Cs3RbLi4Si2O8 (#1); r²SCAN; average distance between Cs and its 5 nearest neighbours 3.075 angstrom
CsRbBr2F2 (#63); HSE; average distance between Cs and its 5 nearest neighbours 2.998 angstrom